{"compound": "diamond cubic Si", "space_group": "Fd-3m, no. 227", "system": "S_Si–Ge_Si center, charge 0, atom: Ge with 3 Si at 2.35 to 2.37 Å and 1 S at 2.77 Å, part of the defect", "method": "r²SCAN ΔSCF", "remark": "such values missed their lab check; one k-point can split like atoms by about 0.3 eV", "initial-state part of the Ge 2p shift (relative to Ge on Si's site at charge 0) [eV]": 0.15}
{"compound": "2H-MoS2", "space_group": "P63/mmc", "system": "interstitial H, 2H polytype, at the measured lattice, charge -1, Cs symmetry, local vibrational mode: the highest of 3, mainly a stretch of S-H", "method": "DFT (PBEsol)", "remark": "rough, as the stretch pulls hard on its neighbours", "harmonic wavenumber [cm-1]": 1468}